Simulation summary

When the transition state of the gas-phase insertion WF6 + SiHCl → W(SiHClF)F5 (singlet path) is calculated with ωB97X-D3(BJ), the interatomic distance R(W-F) of the cleaving bond is 1.91 angstrom, the Mayer bond order of the scissile tungsten–fluorine bond is 0.81, the distance between the W and Si atoms of the bond being made is 3.30 angstrom, the Mayer bond order of the incipient W···Si bond is 0.17, the distance between the Si and F atoms of the bond being made is 2.25 angstrom and the Mayer bond order of the incipient Si···F bond is 0.19.